{"compound": "gaseous Cr(CO)5(N2)", "system": "name: pentacarbonyl(dinitrogen)chromium", "method": "G0W0@ωB97X-D3(BJ)//ωB97X-D3(BJ)", "remark": "not checked against measurements", "ionization energy of occupied level 13, counted from the highest, degenerate levels grouped [eV]": 19.3, "ionization energy of occupied level 14, counted from the highest, degenerate levels grouped [eV]": 20.3, "ionization energy of occupied level 15, counted from the highest, degenerate levels grouped [eV]": 34.7, "ionization energy of occupied level 16, counted from the highest, degenerate levels grouped [eV]": 35.0}
{"compound": "isolated slab with 6 metal-atom layers built from bulk ferroelectric Pca21 HfO₂ in the (001) orientation", "system": "polar axis c, 1×2 cell, with 2 × (OH⁻ added on the positive face and H⁺ added on the negative face), doped with 1 N for O and 1 F for O per 52 Å² cell, dopants in the middle layers", "method": "r2SCAN+rVV10", "remark": "not checked against measurements", "mean bond-vector displacement upon doping in cation plane 1, counted from the positive polarization face [Å]": 0.05, "mean bond-vector displacement upon doping in cation plane 2, counted from the positive polarization face [Å]": 0.08, "mean bond-vector displacement upon doping in cation plane 3, counted from the positive polarization face [Å]": 0.12, "mean bond-vector displacement upon doping in cation plane 4, counted from the positive polarization face [Å]": 0.05, "mean bond-vector displacement upon doping in cation plane 5, counted from the positive polarization face [Å]": 0.02, "mean bond-vector displacement upon doping in cation plane 6, counted from the positive polarization face [Å]": 0.01}